Computed values

* YPdNiIn in F-43m, no. 216: MACE-MPA-0 (machine-learned potential) volume 18.7 Å³ per atom
* NiTi2O5 in Cmcm, no. 63: rigid-ion Morse (force field) (remark: doubtful: it relaxed to a cell whose proportions differ from the given one's by over 8%) volume 11.5 Å³ per atom